First-principles data

compound; symmetry; method; result
O6Sb2Zn; #162; r²SCAN; "per-atom electron population of the occupied Zn(3d) states 10; VBM-referenced center of mass of the occupied Zn 3d partial DOS -3.93 eV; per-atom electron population of the occupied Sb(5s) states 0.7; VBM-referenced center of mass of the occupied Sb 5s partial DOS -7.92 eV; per-atom electron population of the occupied Sb(5p) states 1.0; VBM-referenced center of mass of the occupied Sb 5p partial DOS -4.43 eV"
Ac2S5Sr2; #64; r2SCAN+rVV10; "per-atom electron population of the occupied Ac(6d) states 1.9; per-atom electron population of the occupied Ac(5f) states 0.5; VBM-referenced center of mass of the occupied Ac 5f partial DOS -2.62 eV; per-atom electron population of the occupied S(3p) states 4.9; VBM-referenced center of mass of the occupied S 3p partial DOS -1.55 eV"
CuZr; #8; r²SCAN; "per-atom electron population of the occupied Zr(4d) states 3.2; mean energy of the filled zirconium 4d states measured from the Fermi level -1.84 eV; per-atom electron population of the occupied Cu(3d) states 9.6; mean energy of the filled copper 3d states measured from the Fermi level -3.61 eV"
CeLaO2Te; #107; r²SCAN; "per-atom electron population of the occupied Ce(4f) states 1.2; VBM-referenced center of mass of the occupied Ce 4f partial DOS -0.48 eV; per-atom electron population of the occupied O(2p) states 4.7; VBM-referenced center of mass of the occupied O 2p partial DOS -4.70 eV; per-atom electron population of the occupied Te(5s) states 1.7; VBM-referenced center of mass of the occupied Te 5s partial DOS -11.24 eV"
BaAu5In2; Immm; r²SCAN; "per-atom electron population of the occupied In(5p) states 2.3; mean energy of the filled indium 5p states measured from the Fermi level -3.15 eV"
LiYS2; R-3m; r²SCAN; "per-atom electron population of the occupied Y(4d) states 1.8; per-atom electron population of the occupied S(3p) states 4.9; VBM-referenced center of mass of the occupied S 3p partial DOS -1.76 eV"
Cu4HfSn; #216; r²SCAN; "per-atom electron population of the occupied Sn(5p) states 3.2; mean energy of the filled tin 5p states measured from the Fermi level -4.30 eV"
BMoW2; #63; r²SCAN; "per-atom electron population of the occupied W(5d) states 4.8; mean energy of the filled tungsten 5d states measured from the Fermi level -3.21 eV; per-atom electron population of the occupied Mo(4d) states 5.2; mean energy of the filled molybdenum 4d states measured from the Fermi level -2.85 eV; per-atom electron population of the occupied B(2p) states 2.6; mean energy of the filled boron 2p states measured from the Fermi level -4.29 eV"
Ba2Ge4IrRh3; #115; r²SCAN; "per-atom electron population of the occupied Ba(5p) states 6.0; mean energy of the filled barium 5p states measured from the Fermi level -13.85 eV; per-atom electron population of the occupied Rh(4d) states 8.4; mean energy of the filled rhodium 4d states measured from the Fermi level -2.94 eV; per-atom electron population of the occupied Ir(5d) states 8.1; mean energy of the filled iridium 5d states measured from the Fermi level -3.15 eV"
As3Sc2Zr; #62; r²SCAN; "per-atom electron population of the occupied Sc(3d) states 1.8; mean energy of the filled scandium 3d states measured from the Fermi level -3.01 eV; per-atom electron population of the occupied Zr(4d) states 3.0; per-atom electron population of the occupied As(4s) states 1.6; mean energy of the filled arsenic 4s states measured from the Fermi level -11.44 eV; per-atom electron population of the occupied As(4p) states 4.0"
Ba4AsPBr2; P2/m; r2SCAN+rVV10; "per-atom electron population of the occupied Ba(5p) states 6.0; VBM-referenced center of mass of the occupied Ba 5p partial DOS -12.86 eV; per-atom electron population of the occupied As(4s) states 1.8; VBM-referenced center of mass of the occupied As 4s partial DOS -8.27 eV; per-atom electron population of the occupied As(4p) states 5.0; VBM-referenced center of mass of the occupied As 4p partial DOS -0.34 eV"
LiGaGeO4; R-3; r²SCAN; "per-atom electron population of the occupied Ge(4p) states 1.0; VBM-referenced center of mass of the occupied Ge 4p partial DOS -4.31 eV; per-atom electron population of the occupied O(2p) states 5.0; VBM-referenced center of mass of the occupied O 2p partial DOS -2.31 eV"
K2RaSnTe4; #121; r2SCAN+rVV10; "per-atom electron population of the occupied K(3p) states 6.0; VBM-referenced center of mass of the occupied K 3p partial DOS -13.69 eV; per-atom electron population of the occupied Sn(5s) states 1.4; VBM-referenced center of mass of the occupied Sn 5s partial DOS -7.42 eV; per-atom electron population of the occupied Sn(5p) states 2.3; per-atom electron population of the occupied Te(5s) states 1.8"
Ba2IrRhZn6; #166; r²SCAN; "per-atom electron population of the occupied Zn(3d) states 10; mean energy of the filled zinc 3d states measured from the Fermi level -7.17 eV"
Ta4AlSiC2; P-6m2; r²SCAN; "per-atom electron population of the occupied C(2p) states 3.2; mean energy of the filled carbon 2p states measured from the Fermi level -5.25 eV"
Ca2MoNi3P4; #115; r²SCAN; "per-atom electron population of the occupied Mo(4d) states 5.7; mean energy of the filled molybdenum 4d states measured from the Fermi level -2.70 eV; per-atom electron population of the occupied Ni(3d) states 8.9; mean energy of the filled nickel 3d states measured from the Fermi level -2.52 eV; per-atom electron population of the occupied P(3p) states 3.9; mean energy of the filled phosphorus 3p states measured from the Fermi level -4.53 eV"